Simulation summary

| Compound | Space group | System | Theory | Remark | Result | measured |
|---|---|---|---|---|---|---|
| (100)-oriented tetragonal Sr2Mn3As2O2 surface | #139 | thickness t = 7.8 Å | r²SCAN | doubtful | work function 3.16 eV | - |
| tetragonal PtAg8 | #139 | - | BEEF-vdW | - | density of states within about 0.4 eV of the Fermi level 0.232 states/eV per atom | - |
| triclinic Ag2AlGaCl2Br6 | #1 | - | WC | - | theoretical band gap 3.23 eV | - |
| orthorhombic CsB2TaO6 | #31 | Re on the Ta site, 1 out of 4 | SevenNet-0+D3(BJ) (machine-learned potential) | - | substitution energy 5.78 eV | - |
| MnPd5 | C2/m | - | HSE | not the ground state | density of states within about 0.4 eV of the Fermi level 0.535 states/eV per atom; spin polarisation near the Fermi level -50.87 %; largest spin moment on one atom 4.494 μB | - |
| (10-11)-oriented Ta6Fe7 μ phase surface | - | thickness t = 12.3 Å | optPBE-vdW | - | magnetic moment 0.83 μB/atom | - |
| Rb2CaZn2Se4 | C2/m | neutral Ca vacancy, 36-atom cell, from the pure elements | PET-OMat-S (machine-learned potential) | - | formation energy 5.72 eV | - |
| tetragonal ordered In0.5Ga0.5As | #121 | neutral vacant As site (next to 1 Ga and 3 In), 32-site supercell, all Δμ = 0 relative to the elemental phases | rev-vdW-DF2 | doubtful: it includes the strain energy of another functional's geometry | formation energy 1.80 eV | - |
| fergusonite lanthanum orthoniobate | #15 | Pb on the Nb site, 1 out of 4 | mTASK | - | net spin moment of the cell 1 μB; largest spin moment on one atom 0.198 μB | - |
| (0001)-oriented hexagonal TaZn3 surface | #194 | thickness t = 11.1 Å | HSE | - | work function 4.15 eV | - |
| Mg3Y4Ir | P4/mmm | Lu substituting for Y (14-fold site), 1 in 16 | r²SCAN+SOC | - | density of states within about 0.4 eV of the Fermi level 0.751 states/eV per atom | - |
| La3ScO6 | Amm2 | Cl substituting for O (next to 2 Sc), 1 in 18 | SCAN+rVV10 | - | net spin moment of the cell 1 μB; largest spin moment on one atom 0.209 μB | - |
| trigonal GeBi4Te7 | #164 | Sc on the Bi site (site 2 of 2), 1 out of 12 | HISS | - | theoretical widest gap near the Fermi level 1.294 eV; theoretical gap between filled and empty levels 1.294 eV | undoped GeBi4Te7 (P-3m1): band gap = 0.21 eV (electrical resistivity) |
| (110)-oriented tetragonal CrMnAl2 surface | #99 | thickness t = 8.2 Å | HSEsol | doubtful: it includes the strain energy of another functional's geometry | surface energy 2.11 J/m2 | - |
| (101)-oriented tetragonal Ta2Al surface | #140 | thickness t = 5.9 Å | r²SCAN | - | mean distance to the nearest neighbour 2.651 Å; distance between the film's outermost nuclei 4.502 Å; shortest distance between two atoms 2.623 Å | - |
| (110)-oriented cubic CaLaCuGa surface | #216 | thickness t = 5.1 Å | r²SCAN | - | work function 3.01 eV | - |
| rhombohedral Pb2ZrNbO6 | #160 | - | HSE12s | - | density of states within about 0.4 eV of the Fermi level 0.347 states/eV per atom | - |
| trigonal Hf4S4SeTe3 | #156 | Nb on the Hf site (next to 3 S and 3 Se), 1 out of 12 | rVV10 | - | substitution energy 2.10 eV | - |
| Ca3Mg2Al | Cmmm | neutral Ca vacancy (next to 3 Al, 6 Ca and 5 Mg), 36-atom cell, from the pure elements | HSE | doubtful: it includes the strain energy of another functional's geometry | formation energy 1.21 eV | - |
| cubic pyrochlore calcium pyroniobate | - | - | r²SCAN | - | theoretical widest gap near the Fermi level 1.948 eV; theoretical gap between filled and empty levels 1.948 eV | Ca2Nb2O7 (phase not stated): band gap = 4.3 eV (powder) |
| (010)-oriented orthorhombic Ge3O4 surface | #55 | thickness t = 16.7 Å | r²SCAN+rVV10 | - | surface energy 0.62 J/m2 | - |
| HfMoO4 | I41/amd | (110) surface, 3.5 Å film | HSE | - | theoretical band gap 2.19 eV | - |
| Bi3Te2Se2 | C2/m | (110) surface, 8.3 Å film | rVV10 | - | ionization potential 4.46 eV | - |
| orthorhombic CaLa3Pt2 | #26 | neutral Ca-on-Pt antisite defect (next to 2 Ca and 5 La), 24-site supercell, all Δμ = 0 relative to the elemental phases | GGA-PBEsol | - | formation energy 4.05 eV | - |